## cubic diamond (C), Co substitutional (CoC), total spin moment of 2 μB in the -1 charge state and 3 μB in the -2 charge state
HISS results
total mass-weighted distortion ΔQ (-1/-2): 0.80 amu^½ Å
largest atomic displacement between the -1 and -2 charge states: 0.10 Å

## Si2N2O (Cmc21), F on O's site, net spin 1 μB at charge 0 and 0 μB at charge -1, in a metastable form at charge -1
r2SCAN results
remark: one charge is never the lowest (negative U)
total mass-weighted distortion ΔQ (0/-1): 2.59 amu^½ Å
largest atomic displacement between the 0 and -1 charge states: 0.40 Å

## A-La2O3, vanadium at the La position, total spin moment of 2 μB in the 0 charge state and 3 μB in the -1 charge state
HISS results
total mass-weighted distortion ΔQ (0/-1): 6.82 amu^½ Å
largest atomic displacement between the 0 and -1 charge states: 0.81 Å

## zinc-blende ZnSe (F-43m, no. 216), Cu at the Zn position (CuZn), total spin moment of 1 μB in the 0 charge state and 0 μB in the -1 charge state
DD-r2SCAN results
total mass-weighted distortion ΔQ (0/-1): 2.40 amu^½ Å
largest atomic displacement between the 0 and -1 charge states: 0.09 Å

## molybdenite (MoS2) (P63/mmc, no. 194), vacancy on the S sublattice (VS), total spin moment of 0 μB in the 0 charge state and 1 μB in the -1 charge state
DD-r2SCAN results
remark: may be a broken-symmetry spin state
total mass-weighted distortion ΔQ (0/-1): 1.26 amu^½ Å
largest atomic displacement between the 0 and -1 charge states: 0.07 Å

## Zn_Si near the a-SiO2/a-InGaZnO4 interface, layer: amorphous SiO2, distance from interface 1: 5.3 Å, bonded atoms: 4 O
HSE06 results
remark: one site in one model; involves a charge at which the stack's own anions bond to each other; this method missed its lab check; includes rebonding
mass-weighted distortion ΔQ (0/-2): 15.2 amu^½ Å

## beta-Si3N4, Al at the Si position complexed with a vacancy on the N sublattice (AlSi–VN), N site in a shell of 3 Si, mean radius 1.73 Å, charge states 0 and -1 with net moments of 0 μB and 1 μB respectively
r2SCAN results
total mass-weighted distortion ΔQ (0/-1): 2.48 amu^½ Å
largest atomic displacement between the 0 and -1 charge states: 0.31 Å

## wurtzite AlN, O at the N position complexed with H in an interstitial position (O(N)–H(i)), M_tot = 0 μ_B at q = +2, M_tot = 1 μ_B at q = +1, metastable state at q = +2
HISS results
remark: one charge is never the lowest (negative U); the pair isn't bound at some charges
total mass-weighted distortion ΔQ (+2/+1): 1.93 amu^½ Å
largest atomic displacement between the +2 and +1 charge states: 1.01 Å

## wurtzite GaN (P63mc), Cd on Ga's site next to Cd on Ga's site, net spin 2 μB at charge 0 and 1 μB at charge -1
HSE06 results
total mass-weighted distortion ΔQ (0/-1): 1.11 amu^½ Å
largest atomic displacement between the 0 and -1 charge states: 0.05 Å

## near-interface carbon interstitial in SiO2/4H-SiC(11-20), interface 2, 0.7 Å into a-SiO2, charge +2: bonded to 1 C + 1 O, charge -2: bonded to 1 O + 2 Si
HSE06 results
remark: one site in one model; includes a wider rearrangement of the stack; this method missed its lab check; includes rebonding
mass-weighted distortion ΔQ (+2/0): 6.7 amu^½ Å

## monoclinic Ga2O3, Hf at the Ga position complexed with a vacancy on the Ga sublattice (HfGa–VGa), at Ga sites with 4 O neighbors (average 1.84 Å) and 4 O neighbors (average 1.84 Å), spin moment 1 μB in the -1 charge state and 0 μB in the -2 charge state, with the -1 charge state in a metastable structure
HSE06 results
remark: it has rearranged away from the named sites; one charge is never the lowest (negative U)
total mass-weighted distortion ΔQ (-1/-2): 2.64 amu^½ Å
largest atomic displacement between the -1 and -2 charge states: 0.14 Å

## alpha-quartz GeO2, Mg at the Ge position (MgGe), M_tot = 4 μ_B at q = +2, M_tot = 3 μ_B at q = +1, metastable state at q = +1
HSE06 results
remark: it has rearranged away from the named sites; the same atoms are lower as another defect; the spin is unsure
total mass-weighted distortion ΔQ (+2/+1): 3.33 amu^½ Å
largest atomic displacement between the +2 and +1 charge states: 0.23 Å

## InGaZnO4 (P2/m), W on In's site next to a vacancy of Ga, with its cations ordered, on the In site with 6 O neighbours at a mean 2.19 Å, net spin 0 μB at charge 0 and 1 μB at charge -1, in a metastable form at charge 0
DD-r2SCAN results
remark: the same atoms are lower as another defect
total mass-weighted distortion ΔQ (0/-1): 4.35 amu^½ Å
largest atomic displacement between the 0 and -1 charge states: 0.39 Å

## cubic CdTe, Re at the Cd position (ReCd), total spin moment of 1 μB in the +2 charge state and 0 μB in the +1 charge state
r2SCAN results
total mass-weighted distortion ΔQ (+2/+1): 2.65 amu^½ Å
largest atomic displacement between the +2 and +1 charge states: 0.09 Å

## Al on Zr's site near the interface of amorphous ZrO2 on amorphous Al2O3, 0.7 Å into the amorphous ZrO2 from interface 1, at a site bonded to 7 O
HSE06 results
remark: one site in one model; a metastable level; includes a wider rearrangement of the stack; involves a charge at which the stack's own anions bond to each other; not converged with the cell's size; this method missed its lab check; includes rebonding
mass-weighted distortion ΔQ (+1/0): 16.8 amu^½ Å

## cubic In2O3, Ca at the In position (CaIn), In site in a shell of 6 O, mean radius 2.18 Å, charge states +1 and 0 with net moments of 2 μB and 1 μB respectively
HISS results
remark: the same atoms are lower as another defect
total mass-weighted distortion ΔQ (+1/0): 3.56 amu^½ Å
largest atomic displacement between the +1 and 0 charge states: 0.29 Å

## an In vacancy near the interface of Al2O3 on cation-terminated In0.5Ga0.5As(001), 0.3 Å into the In0.5Ga0.5As from interface 2, the lower cation-terminated (001) face of In0.5Ga0.5As against Al2O3, at a site bonded to 2 As + 3 O
HSE06 results
remark: one site in one model; one charge is only metastable; the defect moves or rebonds away from this site; includes a wider rearrangement of the stack; not converged with the cell's size; this method missed its lab check; includes rebonding
mass-weighted distortion ΔQ (+1/0): 39.6 amu^½ Å

## HfSiO4 (I41/amd), N on O's site, net spin 1 μB at charge 0 and 0 μB at charge -1
HSE06 results
total mass-weighted distortion ΔQ (0/-1): 2.64 amu^½ Å
largest atomic displacement between the 0 and -1 charge states: 0.13 Å

## near-interface O vacancy at the nitrided SiO2/Si(001) interface, Δz = 0.9 Å into Si from interface 1, site with coordination 2 (all Si)
HSE06 results
remark: one site in one model; one charge is only metastable; this method missed its lab check; includes rebonding
mass-weighted distortion ΔQ (0/-2): 9.2 amu^½ Å

## cubic Y2O3, Bi at the Y position (BiY), Y site in a shell of 6 O, mean radius 2.28 Å, charge states -1 and -2 with net moments of 1 μB and 0 μB respectively, the -2 state being metastable
HISS results
remark: one charge is never the lowest (negative U)
total mass-weighted distortion ΔQ (-1/-2): 6.73 amu^½ Å
largest atomic displacement between the -1 and -2 charge states: 0.44 Å

## interstitial O near the interface of HfO2 on Ge(001), 1.1 Å into the Ge from interface 1, the upper (001) face of Ge against HfO2, bonded to 2 Ge at charge +2, bonded to 1 Ge + 1 Hf at charge -2
HSE06 results
remark: one site in one model; a metastable level; includes a wider rearrangement of the stack; not converged with the cell's size; this method missed its lab check; includes rebonding
mass-weighted distortion ΔQ (+1/0): 15.1 amu^½ Å

## interstitial O atom in the vicinity of the a-Al2O3/a-SiO2 interface, d = 5.5 Å from interface 1 into a-SiO2, bonding: 2 Si (q = +1), 2 Si (q = -2)
HSE06 results
remark: one site in one model; a metastable level; includes a wider rearrangement of the stack; the defect moves or rebonds away from this site; not converged with the cell's size; its depth differs with its charge; this method missed its lab check; includes rebonding
mass-weighted distortion ΔQ (0/-1): 30.4 amu^½ Å

## α-quartz SiO2 (P3221), Zr on Si's site next to interstitial O, net spin 1 μB at charge +1 and 0 μB at charge 0
r2SCAN results
remark: it has rearranged away from the named sites
total mass-weighted distortion ΔQ (+1/0): 12.45 amu^½ Å
largest atomic displacement between the +1 and 0 charge states: 1.14 Å

## corundum (Al2O3), Fe in an interstitial position (Fe(i)), M_tot = 2 μ_B at q = +2, M_tot = 3 μ_B at q = +1, metastable state at q = +2
r2SCAN results
remark: a lower electronic state was found
total mass-weighted distortion ΔQ (+2/+1): 1.27 amu^½ Å
largest atomic displacement between the +2 and +1 charge states: 0.14 Å

## m-HfO2, Mg at the Hf position complexed with Ti at the Hf position (MgHf–TiHf), total spin moment of 0 μB in the -2 charge state and 1 μB in the -3 charge state
r2SCAN results
remark: the pair isn't bound at some charges
total mass-weighted distortion ΔQ (-2/-3): 1.50 amu^½ Å
largest atomic displacement between the -2 and -3 charge states: 0.11 Å

## Ge-I, As substitutional complexed with a P substitutional (AsGe–PGe), M_tot = 1 μ_B at q = +1, M_tot = 0 μ_B at q = 0, metastable state at q = 0
r2SCAN results
remark: the pair isn't bound at some charges
total mass-weighted distortion ΔQ (+1/0): 2.11 amu^½ Å
largest atomic displacement between the +1 and 0 charge states: 0.21 Å

## ZB GaAs, Ru in an interstitial position (Ru(i)), total spin moment of 0 μB in the +2 charge state and 1 μB in the +1 charge state
DD-r2SCAN results
total mass-weighted distortion ΔQ (+2/+1): 2.95 amu^½ Å
largest atomic displacement between the +2 and +1 charge states: 0.14 Å

## interstitial-type O defect near the interface of an orthorhombic Hf0.5Zr0.5O2(100) layer on non-crystalline Al2O3, 4.7 Å into the orthorhombic Hf0.5Zr0.5O2 from interface 2, bonded to 1 Hf + 2 Zr at charge 0, bonded to 2 Hf + 2 Zr at charge -2
HSE06 results
remark: one site in one model; a metastable level; the defect moves or rebonds away from this site; its depth differs with its charge; this method missed its lab check; includes rebonding
mass-weighted distortion ΔQ (0/-1): 13.7 amu^½ Å

## hexagonal BN, N-on-B antisite defect (NB), total spin moment of 0 μB in the 0 charge state and 1 μB in the -1 charge state
r2SCAN results
remark: the same atoms are lower as another defect
total mass-weighted distortion ΔQ (0/-1): 3.33 amu^½ Å
largest atomic displacement between the 0 and -1 charge states: 0.63 Å

## Zn_Hf near the a-HfO2/a-InGaZn4O7 interface, layer: amorphous HfO2, distance from interface 2: 1.9 Å, bonded atoms: 8 O
HSE06 results
remark: one site in one model; includes a wider rearrangement of the stack; involves a charge at which the stack's own anions bond to each other; not converged with the cell's size; this method missed its lab check; includes rebonding
mass-weighted distortion ΔQ (0/-2): 19.9 amu^½ Å

## vacant O site near the amorphous SiO2/monolayer MoS2 interface, layer: amorphous SiO2, distance from interface 1: 2.7 Å, bonded atoms: 2 Si
HSE06+D3(BJ) results
remark: one site in one model; a metastable level; not converged with the cell's size; this method missed its lab check; includes rebonding
mass-weighted distortion ΔQ (+2/+1): 5.6 amu^½ Å

## Si-I, B substitutional complexed with Fe in an interstitial position (B(Si)–Fe(i)), total spin moment of 4 μB in the +1 charge state and 3 μB in the 0 charge state
DD-r2SCAN results
total mass-weighted distortion ΔQ (+1/0): 1.20 amu^½ Å
largest atomic displacement between the +1 and 0 charge states: 0.10 Å